Computed values

* pristine β-Si3N4(0001), C atom (bonded to 2 H, C and Al, and to Si of the surface) of intact adsorbed AlEt3, coverage 0.67 per nm²: r2SCAN on r2SCAN+rVV10 geometries (remark: the surface is metastable, as it has a lower form; at best metastable, as a reacted form is lower) Bader effective charge of carbon in the ground state -0.77 e, Bader charge of C with the core hole (hole charge included) -1.48 e, adsorbate's uptake of Bader electrons in response to core ionisation (overstates the charge transfer) 0.23
* amorphous SiO2 after drying, with 1.4 free OH/nm² and exposed, strained Si centers, C atom (bonded to 3 H and N; one of 8 alike) of intact adsorbed Zr(NMe2)4, coverage 0.69 per nm²: r2SCAN on r2SCAN+rVV10 geometries (remark: one small patch, and a learned potential made the glass; the surface is metastable, as it has a lower form) Bader effective charge of carbon in the ground state 0.31 e, Bader charge of C with the core hole (hole charge included) -0.80 e, adsorbate's uptake of Bader electrons in response to core ionisation (overstates the charge transfer) 0.11, peak-to-peak variation of the initial-state carbon 1s shift among like atoms 0.83 eV
* bare monoclinic HfO2(001), C atom (bonded to H and 2 C) of intact adsorbed hexafluoroacetylacetone (enol), coverage 0.95 per nm²: r2SCAN on r2SCAN+rVV10 geometries (remark: the surface is metastable, as it has a lower form; at best metastable, as a reacted form is lower; a bond of the surface opens) Bader effective charge of carbon in the ground state -0.05 e, Bader charge of C with the core hole (hole charge included) -1.22 e, adsorbate's uptake of Bader electrons in response to core ionisation (overstates the charge transfer) 0.23